Simulation summary

crystal, case, method, remark, result
interstitial Ru in amorphous TiO2, "q = +4, mean over supercells", r2SCAN, a learned potential made the glass, "Ru Bader charge, initial configuration of migration 1.85 e; M_tot (initial state of migration) 1.3 μ_B; distance from Ru to its nearest atom at the start of migration 1.90 Å; strain energy of the amorphous host at the initial state of the hop 6.00 eV"
(2×2)-O_hcp/Ru(0001) at θ_O = 0.25, "surface Ru atom (bonded to H, O and 9 Ru; 1.1 Å below the adsorbate-free surface's top heavy atom; one of 6 alike) beside reacted trisilylamine (split into H4NSi3 (on O and Ru) and 5 × H (on Ru)), surface coverage 0.99 nm⁻²", r²SCAN on r²SCAN+rVV10 geometries, other products may be lower, ground-state q_Bader(Ru) 0.28 e; Bader charge of Ru with the core hole (hole charge included) -0.04 e
clean RuAl(110), "surface Ru atom (bonded to 6 Al and 4 Ru, and to F of the adsorbate; level with the adsorbate-free surface's top heavy atom) beside reacted CF (split into C (on Al and Ru) and F (on Al and Ru)), surface coverage 1.00 nm⁻²", r²SCAN on r²SCAN+rVV10 geometries, other products may be lower, ground-state q_Bader(Ru) -1.50 e; Bader charge of Ru with the core hole (hole charge included) -1.37 e
interstitial Ru in amorphous Ta2O5, "q = +2, average of the lowest-energy sites of the cells", r2SCAN, a learned potential made the glass, Bader charge of Ru 1.23 e; total magnetic moment 0 μ_B